First-principles data

| compound | space group | system | theory | remark | result |
|---|---|---|---|---|---|
| Sn3Ga3Nb10 | P1, #1 | neutral niobium-site vacancy (V_{Nb}) (site 5 of 6), 32-atom cell, from the pure elements | optB88-vdW | doubtful: it includes the strain energy of another functional's geometry | formation energy 1.4 eV |
| LaYNiCu | F-43m | (110) surface, 7.3 Å film | HSE06 | - | density of states within about 0.2 eV of the Fermi level 0.644 states/eV per atom |
| Pt3SnSe8 | P-3m1, #164 | arsenic atom occupying a selenium lattice site (As_{Se}) (site 1 of 4), 1 in 32 | r²SCAN+D3(BJ) | - | lattice constant a 3.757 Å; mean distance from the doped site to its 3 nearest neighbours 2.502 Å; change in volume per atom -0.994 % |
| Cs2Rb2AgAuP2 | C2 | - | PBEsol | doubtful | static dielectric constant 13 |